{"formula": "C2MoTa2V", "sg": "P3m1, trigonal", "case": "Zr(V) center, 1 out of 4", "xc": "PBEsol", "substitution energy [eV]": 0.1}
{"formula": "L10 AuCu", "sg": "P4/mmm", "case": "Co substituting for Au, 1 in 16", "xc": "BEEF-vdW", "remark": "doubtful: it includes the strain energy of another functional's geometry", "substitution energy [eV]": 0.9}
{"formula": "B11 AuTi", "case": "Cu(Ti) center, 1 out of 16", "xc": "r2SCAN+rVV10", "substitution energy [eV]": 1.8}
{"formula": "VSi2", "sg": "I4/mmm", "case": "Ge substituting for Si, 1 in 18", "xc": "r2SCAN+SOC", "substitution energy [eV]": 0.6}
{"formula": "ordered Rb0.5K1.5AuP", "sg": "Pm, monoclinic", "case": "Ba(K) center (site 2 of 3), 1 out of 12", "xc": "r2SCAN+D3(BJ)", "remark": "doubtful", "substitution energy [eV]": -0.1}
{"formula": "Sc6WSb2", "sg": "P31m", "case": "Y substituting for Sc (11-fold site), 1 in 18", "xc": "PET-OMat-S+D3(BJ) (machine-learned potential)", "substitution energy [eV]": -0.2}
{"formula": "CaGe2PtZn", "sg": "I-4m2, tetragonal", "case": "Ti(Ca) center, 1 out of 5", "xc": "HSE06", "remark": "doubtful: it includes the strain energy of another functional's geometry", "substitution energy [eV]": 2.1}
{"formula": "CaIn5O8", "sg": "F-43m, cubic", "case": "Sn(In) center (4-fold site), 1 out of 20", "xc": "LDA", "remark": "doubtful: it includes the strain energy of another functional's geometry", "substitution energy [eV]": 0.5}
{"formula": "Cd2ZnS3", "sg": "P63mc", "case": "Al substituting for Zn, 1 in 6", "xc": "HSE06", "remark": "doubtful: it includes the strain energy of another functional's geometry", "substitution energy [eV]": 0.8}
{"formula": "L12-ordered Au3Cu", "case": "Hf(Au) center, 1 out of 24", "xc": "HSE06", "substitution energy [eV]": -1.0}
{"formula": "As2Cu2LaSr", "sg": "P-3m1, trigonal", "case": "Sc(Sr) center, 1 out of 4", "xc": "r2SCAN+SOC", "remark": "doubtful: it includes the strain energy of another functional's geometry", "substitution energy [eV]": 1.1}
{"formula": "alpha-NiMoO4", "sg": "C2/m", "case": "Pd substituting for Ni (site 2 of 2), 1 in 4", "xc": "r2SCAN", "substitution energy [eV]": 2.6}
{"formula": "Ba2O3Zn", "sg": "C2/c, monoclinic", "case": "Cs(Ba) center (site 1 of 2), 1 out of 8", "xc": "r2SCAN+D3(BJ)", "remark": "doubtful: it includes the strain energy of another functional's geometry", "substitution energy [eV]": 4.3}
{"formula": "PtNi3GeSi3", "sg": "R3", "case": "Sb substituting for Ge, 1 in 4", "xc": "HSE06", "substitution energy [eV]": 0.0}
{"formula": "Nb3Se4", "sg": "P63/m, hexagonal", "case": "Te(Se) center (6-fold site), 1 out of 24", "xc": "PBEsol", "substitution energy [eV]": 1.3}
{"formula": "Pd6Sb4Y", "sg": "P-6m2, hexagonal", "case": "P(Sb) center (6-fold site), 1 out of 12", "xc": "r2SCAN", "substitution energy [eV]": -0.2}